Computed values

WC predicts that Sc₂ZrPdPt₂ [C2/c] (remark: doubtful: it includes the strain energy of another functional's geometry) has a ΔH_mix relative to Sc₂ZrPt₃ (Immm) and Sc₂ZrPd₃ (Immm) of -1.573 meV/atom.
PET-OMat-S (machine-learned potential) gives Sc2ZrPd2Pt [Immm] (remark: doubtful: the cell and its end members may not have kept one structure) a ΔH_mix relative to Sc₂ZrPt₃ (Immm) and Sc₂ZrPd₃ (Immm) of 13.66 meV/atom.
WC gives Sc₄Zr₂Pd₅Pt [C2/m] (remark: doubtful: it includes the strain energy of another functional's geometry) a ΔH_mix relative to Sc₂ZrPt₃ (Immm) and Sc₂ZrPd₃ (Immm) of 1.432 meV/atom.